Simulation summary

We ran LDA (VWN) on ordered Mg0.5Zn0.5Te in P-4m2 ((100) biaxial strain, ε = +1%) and found that its calculated smallest direct gap is 1.262 eV.